Within r2SCAN, VFeRuGe (F-43m, cubic) is found to have an elastic constant C11 of 273 GPa, an elastic constant C12 of 181 GPa and an elastic constant C44 of 107 GPa.